Calculated properties

1. niobium-tin in Pm-3m, no. 221: PBE (remark: doubtful: the k-mesh, or the interpolation on it, may be too coarse) density of states N(E) averaged over approximately E_F ± 0.2 eV 1.043 states/eV per atom
2. BaSn in Cmcm, no. 63: MS2 (remark: doubtful: it includes the strain energy of another functional's geometry) heat of formation -0.77 eV/atom
3. Ba2ZrTiO6 in P4mm: PBE static dielectric constant 72.0
4. Al6SbP2As3 in P31m, no. 157, (10-10) slab, 6.0 Å film: PET-OMAD-S+D3(BJ) (machine-learned potential) γ_surf 1.08 J/m^2